Formula; Space group; System; Theory; Remark; Result
orthorhombic SrCO₃ (strontium carbonate); Ama2, no. 40; (110) facet, 8.0-Å-thick slab; HISS; -; ionisation energy 7.31 eV
orthorhombic Ta-Pt-Ni compound TaPt₂Ni; Pmmn, no. 59; -; DFT (PBEsol); -; Θ_D (elastic) 330.0 K
hexagonal cobalt silicide Co₃Si; P6₃/mmc, no. 194; Zn-on-Si substitution, 1 out of 6; DFT (r2SCAN); doubtful: the cells may be in different spin or electronic states, so their differences needn't come from the stated change; "lattice constant a 4.944 angstrom; unit-cell parameter c 4.054 angstrom; mean dopant–neighbour distance over the 12 closest atoms 2.483 angstrom; relative change in mean atomic volume 5.906 %"
tetragonal ordered Mg₀.₂Hg₀.₈S₀.₂Te₀.₈; I-4m2, no. 119; (100) facet, 9.1-Å-thick slab; DFT (r2SCAN); -; ionisation energy 5.37 eV
Zr4NbGa3; I4/mcm; (101) surface, 9.4 Å film; DFT (r2SCAN); -; γ_surf 1.89 J m⁻²
orthorhombic ordered Sn₂SbTe₀.₅Se₀.₅; Fmm2, no. 42; neutral Sb vacancy, 32-site supercell, all Δμ = 0 relative to the elemental phases; PET-OMAD-S (machine-learned potential); -; ΔE_f 0.77 eV
CeCo3B2; P6/mmm; -; DFT (r2SCAN); -; density of states within about 0.4 eV of the Fermi energy 0.672 states/eV per atom
orthorhombic Li-Sr-Bi compound LiSrBi; Pnma, no. 62; (100) facet, 12.1-Å-thick slab; HSEsol; doubtful: the cells may differ in a second way, such as a distortion that only some of them made, so their differences needn't come from the stated change; theoretical smallest direct gap 0.906 eV
Sc5Ag4Al; P4/mmm; (110) surface, 4.8 Å film; DFT (r2SCAN); -; work function φ 3.69 eV
orthorhombic strontium zinc oxide Sr₂ZnO₃; Immm, no. 71; N-on-O substitution (next to 1 Zn), 1 out of 15; hybrid DFT (HSE06); -; ΔE_sub 5.10 eV
A15 Ti₃Ir; -; Au-on-Ir substitution, 1 out of 8; DFT (PBEsol); -; density of states within about 0.4 eV of the Fermi energy 1.287 states/eV per atom
ScZr4In; Cmmm; (010) surface, 21.2 Å film; DFT (PBEsol); -; γ_surf 2.00 J m⁻²
orthorhombic Sc₄BiTeS₂; Pmmm, no. 47; -; DFT (r2SCAN); -; theoretical band gap 0.00 eV
Cr2GaC MAX phase; P63/mmc; Zr substituting for Ga, 25% Zr; hybrid DFT (HSE06); -; density of states within about 0.4 eV of the Fermi energy 0.389 states/eV per atom
Cd5ZnS2Te4; Pm; -; DFT (LDA); -; "theoretical largest spacing between adjacent energy levels near the Fermi level 0.211 eV; theoretical E_LUMO − E_HOMO 0.211 eV"
Ba5Mg; C2/m; -; SOGGA; doubtful: it includes the strain energy of another functional's geometry; E_form 0.03 eV/atom